DFT results

We ran DD-PBE0 on HSE06 geometries on Cu on Si's site in 3C-SiC (F-43m) (3C polytype, charge +1, spin 1, about C3v symmetry, nucleus: Cu with 4 C at 2.00 to 2.03 Å, part of the defect and with the most spin) (remark: not checked against measurements) and found that its ⁶³Cu quadrupole coupling constant CQ is -48.1 MHz.

We ran PBEsol on HSE06 geometries on the Cu_i-Al_Hf complex in monoclinic HfO2 (charge -1, spin 1/2, about C1 symmetry, nucleus: Cu with 2 O at 1.92 to 1.95 Å, 1 Al at 2.53 Å and 3 Hf at 2.60 to 2.84 Å, part of the defect and with the most spin) (remark: not checked against measurements; this charge is never the stable one) and found that its ⁶³Cu quadrupole coupling constant CQ is -37.9 MHz.